Computed values

| Formula | Space group | System | Theory | Result |
|---|---|---|---|---|
| TaW | No. 123 | - | DFT-PBEsol | density 17.89 g/cm^3; average distance from each atom to its closest neighbor 2.693 Å; cell length a 2.693 Å; lattice parameter c 4.668 Å; average of the 12 shortest interatomic distances from the Ta site 2.906 Å |
| Ge3Si5 | No. 8 | -0.75% uniaxial deformation along [100] | DFT-PBEsol | theoretical electronic band gap 0.37 eV |
| W3TaSi5 | No. 8 | - | DFT (r2SCAN) | DOS within ~0.2 eV of EF 0.347 states/eV per atom |
| CdZnO2 | No. 160 | - | DFT-PBEsol | volume 13.8 Å³ per atom |
| Cd6As3P | No. 166 | - | DFT-PBEsol | formation energy per atom 0.13 eV/atom |
| NaSb | No. 14 | -2.4% biaxial strain in (100), no Poisson relaxation | DFT (r2SCAN) | harmonic mean of the directional hole effective masses 0.739 m_e; elastic strain energy 6.430 meV/atom; mean in-plane stress (negative in compression) -1.545 GPa |
| CdRuP2 | No. 160 | with the lattice vectors of ZnRuP2 | DFT-PBE | DOS within ~0.2 eV of EF 0.806 states/eV per atom; Fermi-surface average of vF 3.845 10⁵ m/s |
| PbZnTe2 | No. 166 | - | DFT-PBE | θD from the mean sound velocity 163.3 K |